With r2SCAN+rVV10, we obtain for Cd3SiO5 (space group P4/nmm, no. 129) (remark: no self-trapped carrier was found) an electron self-trapping energy of 0.00 eV. Calculations on CdK6Br8 (space group Fm-3m, no. 225) with r2SCAN+rVV10 yield an electron self-trapping energy of 0.69 eV and a depth of the self-trapped electron's level of 2.16 eV.